Simulation summary

crystal  space group  method  remark  excess enthalpy over a mechanical mixture of Fd-3m Zn2GeO4 and Fd-3m Zn2SiO4 [meV per atom]
Zn4SiGeO8  F-43m  PBEsol+U  doubtful: it includes the strain energy of another functional's geometry  3.865